RPBE on r2SCAN+rVV10 geometries gives the short-circuited Mo(110)/Pca2_1-Hf₀.₅Zr₀.₅O₂(001)/Mo(110) heterostructure (8 cation planes thick, ordered alloy, bcc Mo strained to fit the film, abrupt single-domain model, polarization counted from cubic fluorite, with Hf in place of all the outermost cations at its top interface, polarized toward the top interface) (remark: not checked against measurements) an out-of-plane internal field E_int in the film (positive if parallel to the polarization) of -0.2 MV/cm.
RPBE gives Ni substituting for Si at the (113) twin boundary in C54 TiSi2 (one solute atom per 0.72 nm², with a the shortest axis and c the longest) (remark: not checked against measurements) a lowest segregation energy, referenced to a substitutional site in bulk TiSi₂ (negative values favour segregation) of -1.97 eV.
r2SCAN+rVV10 predicts that the reaction N-H* + N-Sn(NMe2)3* → (N)2Sn(NMe2)2* + HNMe2 (later ligand exchange; following N-H* + Sn(NMe2)4 → N-Sn(NMe2)3* + HNMe2; the grafted Sn is bonded to one NH of the surface) on β-Si3N4(0001) with 6.0 NH2 and 6.0 NH per nm² (1.50 nm² cell) has a ZPE correction to the activation barrier of -0.11 eV.
r2SCAN ΔSCF on r2SCAN+rVV10 geometries gives an F atom (bonded to Hf, and to Ti of the surface; one of 3 alike) of intact adsorbed HfF4 on OH-terminated anatase TiO₂(001) (4.7 terminal OH nm⁻²) (θ = 0.78 nm⁻²) (remark: its lab check passed, but had no case like this; the real surface's full reconstruction is left out) a F 1s BE (vs. E_vac of the adsorbate-free surface, one-point calibration to experiment) of 690.40 eV.
r²SCAN predicts that (111) cleavage through a layer of substitutional Ti on Rh sites in Rh (#225) (titanium sheet concentration 4.0/nm², equivalent to 1 in every 4 primitive planar cells, neutral supercell, split at an interlayer distance of 2.19 Å and then relaxed, Ti on the exposed face) (remark: r2SCAN probably overstates the clean faces' magnetism) has a QTAIM atomic charge q(Ti) of 1.47 e, a minimum Ti-Rh distance of 2.61 Å and a signed perpendicular distance Δz of Ti above the outermost atom of the host of -0.05 Å.
DD-r2SCAN predicts that a complex of a Zn atom occupying a Ga lattice site and a missing As atom in zinc-blende GaAs (#216) (net magnetization 1 μB (q = +1), 0 μB (q = 0), metastable geometry for q = 0) (remark: one charge is never the lowest (negative U); from an extrapolated curve; such values missed their lab check) has an E_rel (q = +1, from the q = 0 geometry) of 0.65 eV.
rev-vdW-DF2 gives the band of the symmetric C-H stretch of CH3 bonded to Si (3 modes per cell) at the reacting site after the step O-H* + SiMe3(NMe2) → O-SiMe3* + HNMe2 on hydroxylated α-quartz SiO₂(10-10) with 7.6 vicinal Si–OH per nm² (supercell cross-section 1.3 nm²) (remark: such values missed their lab check in r2SCAN+rVV10; the product may have lower forms) an intensity-weighted harmonic frequency ΣI_iω_i/ΣI_i of 2943 cm^-1.
r2SCAN ΔSCF on r2SCAN+rVV10 geometries predicts that an F atom (bonded to 2 Ga of the surface) of reacted MoF6 (split into F4Mo (on Ga and O) and 2 × F (on Ga)) on bare (010) β-Ga₂O₃ (θ = 0.73 nm⁻²) (remark: its lab check passed, but had no case like this; the surface is metastable, as it has a lower form; other products may be lower) has a F 1s BE (vs. E_vac of the adsorbate-free surface, one-point calibration to experiment) of 691.26 eV.
HISS predicts that a Si vacancy near the Si₃N₄/Si(001) interface (3.8 Å inside the Si as measured from interface 1, site with 4 bonds to Si, EF = 0 (VBM of Si), relative to elemental Si) (remark: one site in one model; the defect moves or rebonds away from this site; includes a wider rearrangement of the stack; the carrier is trapped on other atoms nearby; not converged with the cell's size; not checked against measurements) has a formation energy (q = 0) of 3.15 eV.
binary-encounter-Bethe (BEB) theory on G0W0 levels//ωB97X-D3(BJ) gives gaseous BCl2(NEt2) (name: dichloro(diethylamino)borane) (remark: not checked against measurements) an electron energy at which the ionization cross section peaks of 72 eV.
rev-vdW-DF2 gives Si-precovered Ru(0001) (12.6 Si per nm²) with adsorbed RuCl₂(CO)₃ (cell cross-section 1.59 nm^2) (remark: this method missed its lab check on clean surfaces; the surface itself rearranges; an adsorbed state may be short-lived; it may split as it lands; the layer has a lower arrangement that the search missed; the search may have missed a lower arrangement of the layer; the clean surface's cell may differ in width) an adsorption energy relative to that on the clean surface (positive = destabilized) of 1.67 eV.
r²SCAN gives ZnO:Bi (P6_3mc, N_Bi = 5.9×10²⁰ cm⁻³, substitutional on 1.39% of the Zn sublattice) (regular array of uncharged dopant atoms, r2SCAN-optimized cell of the undoped host, site point group 3m) (remark: not checked against measurements) an avg. NN bond length at the Bi atom of 2.214 Å, a shortest distance from Bi to an atom in its first coordination shell of 2.206 Å, a maximum Bi–ligand bond length of 2.237 Å, a Bi offset from the regular lattice position of 0.01 Å and a mean bond distance between the atom to be replaced and its first neighbours in the perfect host crystal of 1.973 Å.